formula; space group; system; theory; remark; electronic density of states near the Fermi level (within about 0.4 eV) [states/eV per atom]
InSnPBr; R3m; neutral P vacancy defect, 28-atom cell; DFT (LDA); -; 0.310
InSn; Pm-3m; Al on the In site, 1 in 16; revPBE+D3(BJ); doubtful; 0.428
Li3Ag; Fm-3m; -; PBE+D3(BJ); -; 0.366
RuCuAl4; R-3m; -; rVV10; -; 0.393
HfZrN2; P4/nmm; neutral Hf vacancy, 32-atom cell; DFT-PBEsol; -; 0.269
HfZrSe2Te2; P2/m; Sb substituting for Te, 25% Sb; PBE+D3(BJ); -; 0.332
ordered Hf0.25Zr0.75N; Cmmm; -; DFT-r2SCAN; -; 0.314
Ti4PtAl7; Pmmm; neutral Al vacancy defect (site 3 of 5), 24-atom cell; DFT-PBE; -; 0.664
WN; P63/mmc; -; RPBE; -; 0.347
TaNb2N3; P-6m2; neutral Nb-on-Ta antisite, 24-atom cell; DFT-PBEsol; -; 0.114
Pd2PtCo3O6; C2/m; -; DFT (LDA); -; 0.270
ordered Hf0.5Ti0.5N; P4/mmm; -; DFT-PBE; -; 0.392